{"formula": "trigonal Mo3P5TaW", "sg": "P3m1", "case": "-0.8% (10-10) biaxial strain", "xc": "optB88-vdW", "near-Fermi-level density of states (DOS, window half-width ≈ 0.2 eV) [states/eV per atom]": 0.394}